When the band of the bend of SiH bonded to three N (the lower in wavenumber of 2 such; 15 modes per cell) on β-Si3N4(0001) with 6.0 Si-H and 6.0 NH per nm² (1.5 nm² cell) is calculated with r²SCAN+rVV10 (remark: such values missed their lab check in r2SCAN+rVV10), the harmonic vibrational frequency of the band's lowest mode is 831 1/cm, the highest harmonic frequency in the band is 889 1/cm, the harmonic infrared absorption frequency for surface-normal polarisation is 831 1/cm and the harmonic frequency for in-plane polarization is 857 1/cm. When the band of the C-C stretch of CH3 bonded to C (mixed with the N-C stretch of CH3 bonded to N; 2 modes per cell) at the reacting site after the step N-H* + Hf(NEtMe)4 → N-Hf(NEtMe)3* + HNEtMe on α-cristobalite SiO2(101) with a surface NH2 density of 4.9 nm⁻² (A_cell = 1.6 nm²) is calculated with r²SCAN+rVV10 (remark: such values missed their lab check in r2SCAN+rVV10; one of several forms of this termination; the product may have lower forms), the harmonic vibrational frequency of the band's lowest mode is 1007 1/cm, the highest harmonic frequency in the band is 1041 1/cm, the harmonic infrared absorption frequency for surface-normal polarisation is 1033 1/cm and the harmonic frequency for in-plane polarization is 1020 1/cm. We ran r²SCAN+rVV10 on the band of the bend of SiH bonded to three Si (2 modes per cell) at the reacting site after the step GeH4(g) → GeH3* + H* (at neighbouring atoms of two dimers in one row (bare Si and bare Ge)) on clean Si(001)-2×1 (2.4 nm² cell) (remark: the product may have lower forms) and found that its harmonic vibrational frequency of the band's lowest mode is 618 1/cm and its highest harmonic frequency in the band is 632 1/cm.